Within r2SCAN, La3Co2Ga2N3 (space group I4/mmm) is found to have a mean Bader charge on lanthanum atoms of 1.76 e, a mean Bader charge on cobalt atoms of -0.24 e, a mean Bader charge on gallium atoms of 0.10 e and a mean Bader charge on nitrogen atoms of -1.67 e.